Simulation summary

Task: estimate the M06-SX result for Pb₆S₅Se in C2/m.
Answer: computed smallest direct gap 0.929 eV

Task: estimate the GGA-PBEsol result for Sc₂Rh₄ZnIn in R3̄m.
Answer: C33 284.1 GPa, C44 66.89 GPa, polycrystalline Poisson's ratio ν (Hill average) 0.312, polycrystalline longitudinal elastic wave velocity vl 5.386 km s⁻¹, transverse wave speed cT in a polycrystalline solid 2.818 km s⁻¹ and Debye temperature derived from elastic moduli 378.0 K

Task: estimate the PET-OMat-S (machine-learned potential) result for WHfSiGe₃ in C2 (remark: without LO-TO splitting).
Answer: top zone-centre optical mode 295 cm⁻¹

Q: What does HSE give for rubidium lead trichloride in R3̄c (in the RbPbBr₃ lattice)?
A: The mean distance to the closest neighbouring atom is 3.105 angstrom and the ⟨d⟩ from the Cl site to its 2 NNs is 2.984 angstrom.

Task: estimate the rev-vdW-DF2 result for InGeTe3 in R-3 (-4.5% biaxial strain in the (0001) plane).
Answer: volume per atom 30 Å^3/atom

Q: What does GGA-PBEsol give for La3RhS2 in I4/mmm (remark: without LO-TO splitting)?
A: The top zone-centre optical mode is 244 cm⁻¹.

Task: estimate the PET-OMat-S (machine-learned potential) result for LiCrSe₂ in R3̄m.
Answer: C44 27.99 GPa, polycrystalline Poisson's ratio ν (Hill average) 0.228, polycrystalline longitudinal elastic wave velocity vl 4.410 km s⁻¹, transverse wave speed cT in a polycrystalline solid 2.617 km s⁻¹ and Debye temperature derived from elastic moduli 325.6 K

Task: estimate the r2SCAN+D3(BJ) result for TaMo₃Se₈ in P6̄m2 (under biaxial strain of -0.8% in the (0001) plane).
Answer: density of states N(E) averaged over approximately EF ± 0.4 eV 0.199 states/eV per atom, elastic strain energy 2.016 meV atom⁻¹ and average in-plane normal stress (+ tensile, − compressive) -1.828 GPa

Q: What does PBEsol+SOC give for Co₂Al₃ in P3̄m1?
A: The computed band-gap energy is 0.0 eV.

Task: estimate the mBEEF result for Ta6WPd in I4/mmm.
Answer: density of states N(E) averaged over approximately EF ± 0.2 eV 0.577 states/eV per atom

Task: estimate the N12 result for C₄H₅IN₂O in P1̄ (-4.5% equibiaxial strain in (010), other strain components zero).
Answer: hole effective mass mh* harmonically averaged over directions 2.654 mₑ

Task: estimate the r2SCAN+D3(BJ) result for C₁₀H₁₀AgN₂S₈ in P1̄.
Answer: computed band-gap energy 0.0 eV